First-principles data

| compound | symmetry | case | functional | remark | result |
|---|---|---|---|---|---|
| YTi2Al4 | I4/mmm | (100) surface, 6.8 Å film | HISS | doubtful: it includes the strain energy of another functional's geometry | surface energy per unit area 1.89 J/m^2 |
| TaNbPd | P4/nmm | (100) surface, 4.9 Å film | HSEsol+SOC | - | density of electronic states g(E) within roughly 0.2 eV on either side of the Fermi level 0.784 states/eV per atom |